Crystal, Space group, Method, Result
Cu7Te4, P-3m1, r2SCAN, density of states at the Fermi level 0.27 per eV per atom
AmNaBO3, C2/m, r2SCAN, "Am 6d PDOS per atom integrated over occupied states 0.9; americium 6d band centre (filled states only, Fermi level at zero) -6.50 eV; Am 5f PDOS per atom integrated over occupied states 6.9; americium 5f band centre (filled states only, Fermi level at zero) -0.45 eV; B 2p PDOS per atom integrated over occupied states 1.1; boron 2p band centre (filled states only, Fermi level at zero) -8.17 eV"